r2SCAN+rVV10 gives a Hf (101̄0) [P6₃/mmc]/IrGe (001) [Pnma] stack a work of separation of 4.23 J/m², a shortest distance across of 2.51 Å and a contact potential of -0.783 eV. r2SCAN+rVV10 gives a Cr₂AlC (0001) [P6₃/mmc]/Xe (111) [Fm3̄m] stack (remark: this method failed a lab check: work of separation) a work of separation of 0.155 J/m². r2SCAN+rVV10 predicts that a GaSb (110) [F4̄3m]/RbHoSe₂ (101̄4) [R3̄m] stack has a work of separation of 0.396 J/m², a shortest distance across of 2.54 Å and an interface dipole of 0.846 eV. r2SCAN+rVV10 gives a SrF₂ (110) [Fm3̄m]/SrGd₂O₄ (001) [Pnma] stack, coincidence cell 2 a work of separation of 0.873 J/m², a shortest distance across of 2.30 Å and an interface dipole of -1.25 eV. r2SCAN+rVV10 predicts that a NaI (110) [Fm3̄m]/TiO₂ (110) [P4₂/mnm] stack, coincidence cell 2 has a work of separation of 0.694 J/m², a shortest distance across of 2.20 Å and an interface dipole of -0.730 eV. r2SCAN+rVV10 predicts that P42/mnm TaO2(110) on P63mc CdS(11-20), fit 2 (remark: this method failed a lab check: work of separation) has a work of separation of 0.731 J/m². r2SCAN+rVV10 gives a PdAs₂ (111) [Pa3̄]/Cr₂AlC (0001) [P6₃/mmc] stack a work of separation of 3.64 J/m², a shortest distance across of 2.30 Å and a contact potential of 0.161 eV. r2SCAN+rVV10 predicts that a PtGe (001) [Pnma]/Cu (111) [Fm3̄m] stack, coincidence cell 2 has a work of separation of 2.56 J/m², a shortest distance across of 2.29 Å and a contact potential of -0.147 eV. r2SCAN+rVV10 gives Co (0001) on top of ZrSiO₄ (100) (zircon type) (remark: this method failed a lab check: a work of adhesion's change between two substrates) a work of separation of 1.03 J/m², a work of adhesion (at most twice the metal's surface energy) of 1.03 J/m² and a contact angle of 127 degrees. r2SCAN+rVV10 predicts that P4/nmm LaOBr(001) on Pm-3m BaSnO3(100) has a work of separation of 0.453 J/m², a shortest distance across of 2.90 Å and an interface dipole of -1.10 eV. r2SCAN+rVV10 gives a BaSe (100) [Fm3̄m]/Ba₃GeO (010) [Pnma] stack a work of separation of 0.516 J/m², a shortest distance across of 2.52 Å and an interface dipole of 0.232 eV. r2SCAN+rVV10 predicts that a PdCoO₂ (011̄5) [R3̄m]/MoB (001) [I4₁/amd] stack has a work of separation of 2.81 J/m², a shortest distance across of 1.42 Å and a contact potential of -0.476 eV. r2SCAN+rVV10 predicts that a GaSb (110) [F4̄3m]/Li₂Se (110) [Fm3̄m] stack, coincidence cell 2 has a work of separation of 0.348 J/m², a shortest distance across of 2.59 Å and an interface dipole of 1.18 eV. r2SCAN+rVV10 gives a RuO₂ (100) [P4₂/mnm]/WB₂ (0001) [P6₃/mmc] stack, coincidence cell 3 a work of separation of 5.00 J/m², a shortest distance across of 1.99 Å and a contact potential of 0.897 eV. r2SCAN+rVV10 gives an AlAs (110) [F4̄3m]/ZnAl₂S₄ (110) [Fd3̄m] stack a work of separation of 0.709 J/m², a shortest distance across of 2.31 Å and an interface dipole of -0.239 eV. r2SCAN+rVV10 gives a TiN (100) [Fm3̄m]/TiCoSb (100) [F4̄3m] stack (remark: this method failed a lab check: work of separation) a work of separation of 2.20 J/m². r2SCAN+rVV10 gives a SrF₂ (110) [Fm3̄m]/C (110) [Fd3̄m] stack, coincidence cell 2 a work of separation of 0.328 J/m², a shortest distance across of 2.98 Å and an interface dipole of -0.266 eV. r2SCAN+rVV10 gives a BaTiO₃ (112̄0) [R3m]/SiGe (110) [F4̄3m] stack a work of separation of 1.78 J/m², a shortest distance across of 1.70 Å and an interface dipole of -1.40 eV. r2SCAN+rVV10 gives P63/mmc Zn(0001) on F-43m ZnS(100) (remark: this method failed a lab check: work of separation) a work of separation of 0.681 J/m². r2SCAN+rVV10 gives a CaO₂ (001) [I4/mmm]/MgH₂ (100) [P4₂/mnm] stack a work of separation of 0.346 J/m², a shortest distance across of 2.15 Å and an interface dipole of -1.03 eV. r2SCAN+rVV10 gives a BaF₂ (111) [Fm3̄m]/Pr₂O₃ (0001) [P3̄m1] stack a work of separation of 0.651 J/m², a shortest distance across of 2.46 Å and an interface dipole of -1.40 eV. r2SCAN+rVV10 gives an Al₂O₃ (011̄2) [R3̄c]/ZnSiO₃ (100) [C2/c] stack, coincidence cell 2 a work of separation of 1.53 J/m², a shortest distance across of 1.90 Å and an interface dipole of 0.598 eV. r2SCAN+rVV10 gives a Ba₃SnO (111) [Pm3̄m]/Mo₂N (100) [I4₁/amd] stack a work of separation of 1.88 J/m², a shortest distance across of 2.75 Å and a contact potential of -1.47 eV. r2SCAN+rVV10 gives an InGaN₂ (100) [Pmc2₁] [wurtzite (11-20)]/CsF (110) [Fm3̄m] stack a work of separation of 0.843 J/m², a shortest distance across of 2.15 Å and an interface dipole of 2.85 eV.